{"compound": "GaAl₂AsSb₂", "space_group": "P3m1", "method": "GGA-PBE", "frequency of the lowest Γ-point optical mode (negative values denote imaginary frequencies) [cm⁻¹]": 44.92}
{"compound": "Ba₂OBr₂", "space_group": "Cmmm", "method": "SevenNet-0 (machine-learned potential)", "frequency of the lowest Γ-point optical mode (negative values denote imaginary frequencies) [cm⁻¹]": 25.37}
{"compound": "Mg4GeSiO8", "space_group": "F-43m", "system": "on the lattice of Mg4PbSiO8", "method": "GGA-PBEsol", "frequency of the lowest Γ-point optical mode (negative values denote imaginary frequencies) [cm⁻¹]": 158.2, "mean clamped-ion dielectric constant": 3.334, "mean long-wavelength refractive index": 1.826, "Δn (n_e − n_o)": 0.000}
{"compound": "BiSbSeTe₂", "space_group": "P2₁/m", "system": "+2.4% biaxial strain in (010), no Poisson relaxation", "method": "PBE+D3(BJ)", "frequency of the lowest Γ-point optical mode (negative values denote imaginary frequencies) [cm⁻¹]": 38.25}
{"compound": "Sr₃HfSn₂O₉", "space_group": "P4/mmm", "method": "CHGNet 0.3.0 (machine-learned potential)", "frequency of the lowest Γ-point optical mode (negative values denote imaginary frequencies) [cm⁻¹]": -96.58}
{"compound": "beta-tungsten disilicide", "system": "biaxial ε_∥ = +0.8%, (0001) plane", "method": "GGA-PBE", "frequency of the lowest Γ-point optical mode (negative values denote imaginary frequencies) [cm⁻¹]": 146.0}
{"compound": "YbSi", "space_group": "Cmcm", "system": "+1.6% strain along the [100] axis, no transverse cell relaxation", "method": "MACE-MPA-0 (machine-learned potential)", "frequency of the lowest Γ-point optical mode (negative values denote imaginary frequencies) [cm⁻¹]": 61.85}
{"compound": "PtCoSi2", "space_group": "Pmc21", "method": "GGA-PBE", "frequency of the lowest Γ-point optical mode (negative values denote imaginary frequencies) [cm⁻¹]": 86.42}
{"compound": "Si₂GeSn", "space_group": "P4̄m2", "system": "biaxial ε_∥ = -2.4%, (001) plane", "method": "GGA-PBE", "frequency of the lowest Γ-point optical mode (negative values denote imaginary frequencies) [cm⁻¹]": 77.77}
{"compound": "InSbSe₃", "system": "two-dimensional (2D) nanosheet, fixed BiSbSe₃ cell", "method": "GGA-PBEsol", "frequency of the lowest Γ-point optical mode (negative values denote imaginary frequencies) [cm⁻¹]": 32.88}
{"compound": "Pd₃Cu₃Si₂", "space_group": "Pmmm", "method": "SevenNet-l3i5 (machine-learned potential)", "frequency of the lowest Γ-point optical mode (negative values denote imaginary frequencies) [cm⁻¹]": -25.46}
{"compound": "SnSSe", "space_group": "P63mc", "system": "+1.5% biaxial strain in the (0001) plane", "method": "PBE+D3", "frequency of the lowest Γ-point optical mode (negative values denote imaginary frequencies) [cm⁻¹]": 23.67}
{"compound": "Bi2Te3", "system": "sheet, -1% biaxial strain in its plane", "method": "PBE+D3(BJ)", "frequency of the lowest Γ-point optical mode (negative values denote imaginary frequencies) [cm⁻¹]": 40.57}
{"compound": "HfSSe", "space_group": "P3m1", "system": "+3% shear, axes [11̄00] and [112̄0]", "method": "PBE+D3(BJ)", "frequency of the lowest Γ-point optical mode (negative values denote imaginary frequencies) [cm⁻¹]": 108.8}
{"compound": "WHf3O8", "space_group": "C2/m", "method": "MACE-MPA-0 (machine-learned potential)", "frequency of the lowest Γ-point optical mode (negative values denote imaginary frequencies) [cm⁻¹]": 79.75}
{"compound": "rutile (titania)", "system": "biaxial ε_∥ = -1.2%, (100) plane", "expt.": "unstrained TiO2 (rutile, P42/mnm): electronic permittivity = 7, refractive index = 2.8 (powder, filler pigment)", "method": "GGA-PBEsol", "frequency of the lowest Γ-point optical mode (negative values denote imaginary frequencies) [cm⁻¹]": 102.4, "mean clamped-ion dielectric constant": 7.887, "mean long-wavelength refractive index": 2.808}
{"compound": "ZnSiH₆", "space_group": "Imma", "method": "PET-OMat-S (machine-learned potential)", "frequency of the lowest Γ-point optical mode (negative values denote imaginary frequencies) [cm⁻¹]": 56.65}
{"compound": "β-gallium(II) selenide", "system": "biaxial ε_∥ = +1.6%, (0001) plane", "method": "PET-OMat-S+D3(BJ) (machine-learned potential)", "frequency of the lowest Γ-point optical mode (negative values denote imaginary frequencies) [cm⁻¹]": 18.64}
{"compound": "In₂PAs", "space_group": "P4̄m2", "system": "+2% [001] uniaxial strain", "method": "GFN1-xTB (tight binding)", "frequency of the lowest Γ-point optical mode (negative values denote imaginary frequencies) [cm⁻¹]": 35.28}
{"compound": "LaSc₂S₄Br", "space_group": "P4/mmm", "method": "r²SCAN", "frequency of the lowest Γ-point optical mode (negative values denote imaginary frequencies) [cm⁻¹]": 25.69}
{"compound": "MoCu", "space_group": "P4/mmm", "method": "GGA-PBE", "frequency of the lowest Γ-point optical mode (negative values denote imaginary frequencies) [cm⁻¹]": 153.5}
{"compound": "AlRhCo2", "space_group": "R-3m", "method": "MACE-MPA-0 (machine-learned potential)", "frequency of the lowest Γ-point optical mode (negative values denote imaginary frequencies) [cm⁻¹]": 93.63}
{"compound": "GeHf₂O₆", "space_group": "C222", "system": "+1.5% biaxial strain in (100), no Poisson relaxation", "method": "GGA-PBE", "frequency of the lowest Γ-point optical mode (negative values denote imaginary frequencies) [cm⁻¹]": 56.20, "mean clamped-ion dielectric constant": 2.628, "mean long-wavelength refractive index": 1.621}
{"compound": "GaHO₂", "system": "two-dimensional (2D) nanosheet", "method": "PET-OMAD-S (machine-learned potential)", "frequency of the lowest Γ-point optical mode (negative values denote imaginary frequencies) [cm⁻¹]": 87.66}